First-principles data

Crystal	Space group	Case	Theory	Remark	¹²¹Sb Fermi contact hyperfine constant [MHz]	Axial component (A∥ − A_iso)/2 of the antimony-121 hyperfine tensor [MHz]
diamond cubic Si	Fd-3m	Sb on Si's site next to a vacancy of Si, charge 0, spin 1/2, about Cs symmetry, nucleus: Sb with 3 Si at 2.57 to 2.59 Å, part of the defect, 3.58 Å from the atom with the most spin	PBEsol on HSE06 geometries	the ground state is unsure; the isotropic part lacks core polarization; in a test radical the isotropic part was over 25% off the all-electron value	354	-4.19
sinoite (Si2N2O)	-	Sb_Si defect, charge 0, spin 1/2, about C1 symmetry, nucleus: Sb with 1 O at 1.98 Å and 3 N at 1.99 to 2.02 Å, part of the defect and with the most spin	DD-PBE0 on HSE06 geometries	the isotropic part lacks core polarization	8996	160
hexagonal GaN	-	Sb_Ga defect, charge +1, spin 1/2, about C3v symmetry, nucleus: Sb with 4 N at 2.07 to 2.12 Å, part of the defect, 2.12 Å from the atom with the most spin	DFT-HSE06	the isotropic part lacks core polarization	10026	-5.13
β-Si3N4	P6_3/m	Sb_N defect, charge -1, spin 1/2, on the N site with 3 Si at a mean 1.74 Å, about Cs symmetry, nucleus: Sb with 3 Si at 2.36 to 2.39 Å, part of the defect, 2.36 Å from the atom with the most spin	DFT-HSE06	this charge is never the stable one; the isotropic part lacks core polarization	-30.6	-3.07